Task: estimate the PBEsol result for MnFeCo in No. 67 ((2,2) superlattice).
Answer: mean bond length at the Co site for 8-fold coordination 2.412 angstrom